First-principles data

Within BEEF-vdW, In incorporated on the Mg sublattice in Ge4 Ir3 La2 Mg1 (space group P4̄m2) (substitution level 1/4) is found to have a density of states N(E) averaged over approximately EF ± 0.4 eV of 0.605 states/eV per atom.